Calculated properties

Crystal  Symmetry  Case  Theory  Remark  Result
In2SbCl  Pmn21, orthorhombic  -1% uniaxial deformation along [010]  PBEsol  -  longest distance from In to its first shell of neighbours 3.199 Å; mean transverse strain 0.269 %
Sc2AlIn3N6 (scandium aluminum indium nitride)  P1, triclinic  -  PBE  -  longest distance from In to its first shell of neighbours 2.221 Å
In2GaAl3N6  Cm  -0.8% uniaxial strain along [010]  PBEsol  -  longest distance from In to its first shell of neighbours 2.166 Å; mean transverse strain 0.212 %
Au4InBi  R3  +3% uniaxial strain along [0001]  PBEsol  doubtful  longest distance from In to its first shell of neighbours 3.478 Å